We ran RPBE on an ordered alloy with Cu on 1 of 8 Ti sites in TiN (Fm-3m) (neutral Ti7CuN8 cell of symmetry R3m) and found that its mean lattice constant a (of the host's cell) is 4.287 Å, its mean cell angle α (of the host's cell) is 90.07 degrees, its mean cell angle β (of the host's cell) is 90.07 degrees and its mean cell angle γ (of the host's cell) is 89.93 degrees.